Task: estimate the DFT-PBEsol result for Rh<sub>4</sub>Fe [R-3m].
Answer: density 11.82 g/cm³, mean distance to the nearest neighbour 2.604 Å, lattice constant a 2.659 Å, lattice constant c 32.19 Å and mean distance from the Fe site to its 12 nearest neighbours 2.613 Å

Task: estimate the r²SCAN+rVV10 result for Bi<sub>2</sub>In<sub>2</sub>Se<sub>3</sub>Te<sub>3</sub> [R3m].
Answer: density 6.965 g/cm³, mean distance to the nearest neighbour 2.900 Å, lattice constant a 4.192 Å, lattice constant c 59.56 Å and mean distance from the In site to its 6 nearest neighbours 2.917 Å

Task: estimate the DFT-r2SCAN result for W<sub>8</sub>SiC<sub>3</sub> [R-3m].
Answer: density 15.88 g/cm³, mean distance to the nearest neighbour 2.175 Å, lattice constant a 6.063 Å, lattice constant c 15.12 Å and mean distance from the W site to its first shell of neighbours 2.164 Å

Task: estimate the DFT-r2SCAN result for SrAgZn [P-62m].
Answer: density 5.852 g/cm³, mean distance to the nearest neighbour 2.963 Å, lattice constant a 7.588 Å, lattice constant c 4.454 Å and mean distance from the Zn site to its 12 nearest neighbours 3.221 Å

Task: estimate the DFT-HSE06 result for K<sub>2</sub>MnBr<sub>4</sub> [I4/mmm] (remark: not the ground state).
Answer: density 3.182 g/cm³, mean distance to the nearest neighbour 2.841 Å, lattice constant a 5.363 Å, lattice constant c 16.43 Å and mean distance from the K site to its 9 nearest neighbours 3.623 Å

Task: estimate the DFT-PBEsol result for Y6Co4AgAu [I4/mmm].
Answer: density 7.647 g/cm³, mean distance to the nearest neighbour 2.889 Å, lattice constant a 4.706 Å, lattice constant c 21.06 Å and mean distance from the Co site to its 14 nearest neighbours 3.085 Å

Q: What does DFT-r2SCAN give for HfRh<sub>5</sub>Ni<sub>2</sub> [I4/mmm]?
A: The density is 12.32 g/cm³, the mean distance to the nearest neighbour is 2.590 Å, the lattice constant a is 3.846 Å, the lattice constant c is 14.77 Å and the mean distance from the Hf site to its 12 nearest neighbours is 2.751 Å.

Q: What does DFT-PBEsol give for Co7Ga [I4/mmm]?
A: The density is 9.377 g/cm³, the mean distance to the nearest neighbour is 2.426 Å, the lattice constant a is 3.488 Å, the lattice constant c is 14.04 Å and the mean distance from the Co site to its first shell of neighbours is 2.563 Å.